[HSE06 on r2SCAN geometries] Ta_i in a-SiN:H ([H] = 20 at.%), charge q = +2, EF − E_VBM = Eg/2, mean of the per-cell minimum-energy sites (remark: not checked against measurements; the glass is a bond-switching model; the glass settled further in some cells): formation energy with μ_Ta set to the energy of an isolated Ta atom = -4.56 eV
[PBEsol on r2SCAN geometries] TaN in P-6m2, interstitial Li (remark: not checked against measurements; a structure wasn't relaxed in its final electronic state): dissolution energy of Li, referenced to bulk Li = 3.07 eV
[PBEsol on rescaled r2SCAN geometries] niobium diboride (NbB₂) in P6/mmm, F trapped at a vacancy of B, F with 1 neighboring B, incl. vacancy formation, μ_F from HF with H₂ released, μ_B from pure B (remark: not checked against measurements; the real crystal is probably full of vacancies, unlike this ideal one): dissolution energy neglecting zero-point vibrations = 4.45 eV, ΔE_sol (with r2SCAN ZPE correction) = 4.41 eV
[optB86b-vdW on r2SCAN geometries] titanium disilicide (TiSi₂) in Cmcm, substitutional vanadium on the Ti site (remark: not checked against measurements): V impurity formation energy, referenced to bulk V and bulk Ti = 0.94 eV
[r2SCAN] dinickel silicide (Ni₂Si) in Pnma, Pd interstitial (remark: not checked against measurements; it pushes an atom of Ni off its site): dissolution energy of Pd, referenced to bulk Pd = 3.11 eV
[PBEsol on r2SCAN geometries] Mg atom inserted into amorphous Ru₈₀P₂₀, seeded in the largest open-volume sites and relaxed, site-averaged (remark: not checked against measurements; a learned potential made the glass): E_sol (ref. bulk Mg) = 0.51 eV
[PBEsol on rescaled r2SCAN geometries] trimolybdenum silicide (Mo₃Si) in Pm3̄n, S trapped at a vacancy of Si, S coordinated by 12 Mo, vacancy formation energy included, S referenced to S₂ gas and removed Si to elemental Si (remark: not checked against measurements): dissolution energy neglecting zero-point vibrations = 1.53 eV, ΔE_sol (with r2SCAN ZPE correction) = 1.55 eV
[r2SCAN] molybdenum mononitride (MoN) in Pnma, C interstitial, most stable site, C takes a site of N and pushes that atom out, C next to 6 Mo, host N displaced off the lattice sites, C taken from diamond (remark: not checked against measurements; the defect's cell may have distorted, which slightly raises its energy): dissolution energy neglecting zero-point vibrations = 3.29 eV